Calculated properties

clean Ru(0001) vs. amorphous SiO₂ with 4.1 OH/nm², initial uptake of (ethylcyclopentadienyl)(pyrrolyl)ruthenium after the inhibitor acetylacetone (enol) (100 Pa; a full layer wherever it stays), precursor at 10 Pa by transition-state theory on optB88-vdW//r2SCAN+rVV10 (no better than guessing on published processes) (remark: r2SCAN+rVV10 missed its lab check on sticking probabilities; first steps on ideal surfaces, not a film's selectivity; one patch of a glass that a learned potential made; the slab has a lower form; this approach missed its lab check on selectivity; uptake on Ru(0001) is rough; uptake on SiO2 is rough) → log10 of the uptake rate on Ru(0001) over that on SiO2 (150 °C) -16.3, log10 of the uptake rate on Ru(0001) over that on SiO2 (350 °C) -10.7